DFT results

Within r2SCAN, a (0001)-oriented surface of K2Ta3S6 (P63/mcm) is found to have an E_surf of 0.39 J/m².

Within r²SCAN+rVV10, a (100)-oriented surface of anosovite-type Ta3N5 is found to have an E_surf of 1.67 J/m².

Within r2SCAN, a (011)-oriented surface of Zr3InN (Cmcm) is found to have an E_surf of 1.72 J/m².

The (131) surface of Ba5SrO6 (C2/m) was studied in r2SCAN, where its E_surf equals 0.41 J/m².